Simulation summary

We ran WC on Lu$_{8}$CNO$_{6}$ (space group Fm$\bar{3}$m) (remark: doubtful: it includes the strain energy of another functional's geometry) and found that its Lu$_{4}$NO$_{3}$–Lu$_{4}$CO$_{3}$ mixing energy (Pm$\bar{3}$m endmembers as reference) is -3.595 meV/atom.